DFT results

According to optB88-vdW, Sr₄Pd₄Sb₃As (Imm2) has an energy of mixing from SrPdSb and SrPdAs in the P63/mmc structure of 7.624 meV/atom.